{"formula": "Ca-doped tetragonal (P42/nmc) Hf0.5Zr0.5O2 with Ca on 6.25% of cation sites and compensating vacancies on 3.12% of O sites", "case": "clamped to the polar phase's (111) plane at 0% biaxial strain, in its own lowest orientation, one quasi-random Hf15Zr15Ca2O62 cell", "xc": "DFT-LDA", "remark": "not checked against measurements; the tetragonal cell is distorted, and is tetragonal only on average", "shortest axis of the pseudocubic unit cell [Å]": 5.043, "intermediate pseudocubic lattice parameter [Å]": 5.055, "longest pseudocubic lattice constant [Å]": 5.119}
{"formula": "tetragonal rutile O2Sn", "case": "Si interstitial defect (Si_i), with the pure elements as reservoirs", "xc": "HSE06 hybrid DFT", "remark": "a lower state may be missing; not checked against measurements", "defect formation energy at mid-gap [eV]": -4.12, "energetically most favorable charge state, Fermi level halfway between VBM and CBM [e]": 4, "ΔEf(q = +4) with the Fermi energy at the VBM [eV]": -9.85}
{"formula": "a free-standing (110) film of 6 cation layers cut from tetragonal (P42/nmc) ZrO2", "case": "indexed on a 3.6 × 3.6 × 5.2 Å cell, with 1 × (3 O replaced by 2 N) on each face per 26 Å² cell", "xc": "r2SCAN+rVV10", "remark": "not checked against measurements", "E(parent bulk) − E(monoclinic P21/c bulk) [meV per cation]": 60.9}
{"formula": "TiO2 in its anatase form", "case": "(100) film at -0.5% biaxial strain, space group Imma, the ideal anatase cell's axes", "xc": "DFT-LDA", "remark": "the same calculation in PBEsol on the r2SCAN+rVV10 structure missed its lab check", "a-axis high-frequency permittivity ε∞": 6.85, "high-frequency relative permittivity ε∞ in the b direction": 6.96, "high-frequency relative permittivity parallel to the c axis": 6.27}
{"formula": "gaseous PbCl2", "xc": "ωB97M-V//PBE0-D3(BJ)", "ground-state spin multiplicity": 1}
{"formula": "antipolar orthorhombic (Pbca) ZrO2 with Y on 6.25% of the cation sites and compensating vacancies on 1.56% of the O sites", "case": "clamped to the polar phase's (111) plane at +3% biaxial strain, in its own lowest orientation, one quasi-random Zr30Y2O63 cell", "xc": "DFT-LDA", "remark": "not checked against measurements", "shortest axis of the pseudocubic unit cell [Å]": 5.077, "intermediate pseudocubic lattice parameter [Å]": 5.114, "longest pseudocubic lattice constant [Å]": 5.265}
{"formula": "gaseous GeFCl2", "case": "name: dichlorofluorogermyl radical", "xc": "CCSD(T)//ωB97X-D3(BJ)", "remark": "not checked against measurements", "vertical IP [eV]": 10.06, "AIE [eV]": 8.82, "vertical electron affinity (VEA) [eV]": 2.97, "adiabatic electron affinity [eV]": 3.83, "vertical detachment energy of the anion [eV]": 4.56}
{"formula": "conversion of adsorbed CH3CHC(O)CHCHC and adsorbed oxygen into adsorbed CH2CHC(O)CHCHC and adsorbed OH on Rh(211)", "xc": "rev-vdW-DF2", "dTS(C-H), breaking bond [Å]": 1.39, "d(H–O) at the transition state for the incipient bond [Å]": 1.43, "ν‡ (magnitude of the imaginary frequency, fixed slab) [1/cm]": 1397, "net atomic Bader charges summed over the adsorbate in the transition state [e]": -1.30, "ZPE correction to Ea,fwd [eV]": -0.13}